First-principles data

## magnesium- and titanium-codoped wurtzite AlN, with 16.7% and 16.7% of cation sites occupied, respectively, (0001) film under -1% biaxial strain, one quasirandom Al32Mg8Ti8N48 supercell, lowest of the unconstrained polarization-reversal paths found, 48 f.u. reversed
HSE06 on r²SCAN+rVV10 geometries results
calculated band gap (at the transition state): 2.73 eV

## La/Cl co-substituted polar orthorhombic Hf0.5Zr0.5O2, La at 6.25% of the cation sublattice and Cl at 3.12% of the anion sublattice, zero stress, single Hf15Zr15La2O62Cl2 SQS, lowest-energy unconstrained switching path found, 32 f.u. reversed
HSE06 on r²SCAN+rVV10 geometries results
calculated band gap (at the transition state): 5.15 eV

## polar orthorhombic (Pca21) Hf0.75Zr0.25O2 with Sr on 3.12% of the cation sites and compensating vacancies on 1.56% of the O sites, stress-free, one quasi-random Hf23Zr8SrO63 cell
DFT-r2SCAN results
remark: not checked against measurements
calculated band gap (counting any defect levels): 4.05 eV

## a CuInP2S6-type monolayer of AgAlP2Se6, relaxed from a polar start, dipole pointing up
DFT-PBEsol results
remark: not checked against measurements; it has no polar well
calculated band gap: 1.48 eV